DFT-r2SCAN predicts that rhombohedral Al3FeZr2 (R-3m) has a net magnetic moment μ of 0.28 μB per atom. DFT-r2SCAN predicts that tetragonal Pt5Mn2Hf (I4/mmm) has a net magnetic moment μ of 0.00 μB per atom. r²SCAN+rVV10 predicts that monoclinic HfLaSe3 (C2/m) has a net magnetic moment μ of 0.00 μB per atom. DFT-r2SCAN gives orthorhombic Co2Y2Ge3 (Cmcm) a net magnetic moment μ of 0.00 μB per atom. DFT-r2SCAN predicts that hexagonal Ga3Rh2MnTi3 (P-62m) has a net magnetic moment μ of 0.00 μB per atom. r²SCAN+U gives orthorhombic CaMo2O9P2 (Pnma) a net magnetic moment μ of 0.00 μB per atom. DFT-r2SCAN gives cubic OsNiNpU (F-43m) a net magnetic moment μ of 0.00 μB per atom. DFT-r2SCAN predicts that Li3MnNp3Se8 (R-3m) has a net magnetic moment μ of 1.00 μB per atom. r²SCAN+rVV10 gives rhombohedral PuK3Rb3Br8 (R-3m) a net magnetic moment μ of 0.00 μB per atom. r²SCAN+rVV10 gives monoclinic CrBi2Tl3Te6 (C2/m) a net magnetic moment μ of 0.25 μB per atom. DFT-r2SCAN gives NiCoAs2S2 (P21) a net magnetic moment μ of 0.17 μB per atom. r²SCAN+U gives Y2CuO4 (I4/mmm) a net magnetic moment μ of 0.00 μB per atom. DFT-r2SCAN predicts that Sr4GeP (P4/mmm) has a net magnetic moment μ of 0.14 μB per atom. DFT-r2SCAN predicts that monoclinic AgNiSr3 (C2/m) has a net magnetic moment μ of 0.06 μB per atom. DFT-r2SCAN predicts that tetragonal ZnEu2Si2O7 (P-42_1m) has a net magnetic moment μ of 1.17 μB per atom. DFT-r2SCAN predicts that tetragonal AlVMn2 (P4/mmm) has a net magnetic moment μ of 1.05 μB per atom. In experiments on AlVMn2 (Heusler), the saturation moment per atom is 0.485 μB. DFT-r2SCAN gives monoclinic Rh6CrMo3 (P2_1/m) a net magnetic moment μ of 0.00 μB per atom. DFT-r2SCAN gives tetragonal Al5Mn2Ta (I4/mmm) a net magnetic moment μ of 0.63 μB per atom. DFT-r2SCAN predicts that hexagonal Al3PdHf2 (P6_3/mmc) has a net magnetic moment μ of 0.21 μB per atom. DFT-r2SCAN gives Y2MnIr3 (P63/mmc) a net magnetic moment μ of 0.00 μB per atom. DFT-r2SCAN gives cubic Co6La12Sr (Im-3) a net magnetic moment μ of 0.04 μB per atom. DFT-r2SCAN predicts that GdYN2 (R-3m) has a net magnetic moment μ of 1.75 μB per atom. r²SCAN+rVV10 gives Sr2EuS3 (P-3m1) a net magnetic moment μ of 1.17 μB per atom. DFT-r2SCAN predicts that tetragonal In2TiSc (P4/mmm) has a net magnetic moment μ of 0.00 μB per atom.